DFT results

| formula | symmetry | system | theory | remark | result |
|---|---|---|---|---|---|
| LaBaNO | R3m | +1% equibiaxial strain in (10-10) | DFT-HSE06 | without LO-TO splitting | highest Γ-point phonon frequency 458 cm⁻¹ |
| PtZr2S6 | P-3m1 | +3% [1-100] uniaxial strain, lateral dimensions fixed | HSE06+D3 | - | computed minimum vertical band gap 1.972 eV; E(ε) − E(0) 9.161 meV/atom; uniaxial tensile stress (negative in compression) 4.550 GPa |
| Tl3TeBr | C2/m | - | r2SCAN+rVV10 | - | lowest zone-center optical phonon frequency (negative if imaginary) 15.05 cm⁻¹ |
| Al2Ru7 | P-3m1 | - | DFT-PBEsol | - | atomic volume 13.6 Å³/atom |
| Ge6SSe4Te | P3m1 | - | DFT-HSE06 | - | computed minimum vertical band gap 0.851 eV; directionally averaged hole effective mass (harmonic mean) 0.417 m₀ |
| AuIrSc4 | P4/mmm | - | DFT-HSE06 | - | computed band gap 0.00 eV |
| γ′-Co3Ti | - | - | DFT-r2SCAN | doubtful | enthalpy of formation -0.19 eV atom⁻¹ |
| AuGaTe2 | P1 | - | DFT (LDA) | - | D(E) averaged from about 0.2 eV below to about 0.2 eV above E_F 0.122 states/eV per atom |
| Cu2LiY3 | P4/mmm | - | DFT-r2SCAN | - | ρλ figure of merit for c-axis transport 18.19 10⁻¹⁶ Ω m² |
| LuIn3C6N12 | R3 | - | DFT-r2SCAN | - | atomic volume 14.4 Å³/atom |
| Ni5Pt | P-6m2 | +0.75% equibiaxial strain in (0001) | DFT-PBEsol | without LO-TO splitting | highest Γ-point phonon frequency 294 cm⁻¹ |
| Au2MgF8 | C2/m | - | SevenNet-l3i5+D3(BJ) (machine-learned potential) | without LO-TO splitting | highest Γ-point phonon frequency 579 cm⁻¹ |
| HgSiTe | Pmn21 | - | DFT-HSE06 | without LO-TO splitting | highest Γ-point phonon frequency 259 cm⁻¹ |
| Mo2TiVTe8 | Pmm2 | - | PBEsol+DMFT | - | maximum PM-phase persistent d-shell moment 0.594 μ_B; max. instantaneous d moment 1.980 μ_B; quasiparticle mass enhancement factor m*/m_b 1.324 |
| SrHg2 | Cmmm | - | PET-OMAD-S (machine-learned potential) | doubtful: the cell's symmetry or starting geometry may have kept it from a lower structure | maximum zone-centre vibrational frequency of the computational cell 133.4 cm⁻¹ |
| Ti3NbGe2 | I4mm | - | DFT (LDA) | - | atomic volume 15.5 Å³/atom |